intermetallic ZrNi4Cd (space group F-43m, #216) by r2SCAN → density of states at the Fermi energy 0.59 per eV per atom